DFT results

Zr3Ti2 [C2/c, monoclinic] | r2SCAN meta-GGA | reflectance at 450 nm 59 % | reflectance at 550 nm 60 % | reflectance at 633 nm 61 % | reflectance at 650 nm 62 %
Pt4Cu5Ag [Pmmm, orthorhombic] | r2SCAN meta-GGA | reflectance at 450 nm 55 % | reflectance at 550 nm 61 % | reflectance at 633 nm 63 % | reflectance at 650 nm 63 %
Sr5Cd4In [P4/mmm, tetragonal] | r2SCAN meta-GGA | reflectance at 450 nm 60 % | reflectance at 550 nm 60 % | reflectance at 633 nm 58 % | reflectance at 650 nm 57 %
IrZn4Ga [C2/c, monoclinic] | r2SCAN meta-GGA | reflectance at 450 nm 52 % | reflectance at 550 nm 57 % | reflectance at 633 nm 57 % | reflectance at 650 nm 57 %
PtTi6N4 [Cmcm, orthorhombic] | r2SCAN meta-GGA | reflectance at 450 nm 50 % | reflectance at 550 nm 52 % | reflectance at 633 nm 57 % | reflectance at 650 nm 58 %
Hf3Fe2Zn3 [P-62m, hexagonal] | r2SCAN meta-GGA | reflectance at 450 nm 54 % | reflectance at 550 nm 54 % | reflectance at 633 nm 59 % | reflectance at 650 nm 60 %
HfAuZn2 [Cmcm] | r2SCAN meta-GGA | reflectance at 450 nm 53 % | reflectance at 550 nm 55 % | reflectance at 633 nm 54 % | reflectance at 650 nm 54 %
BaMgGa3 [I-4m2] | r2SCAN meta-GGA | reflectance at 450 nm 58 % | reflectance at 550 nm 56 % | reflectance at 633 nm 56 % | reflectance at 650 nm 56 %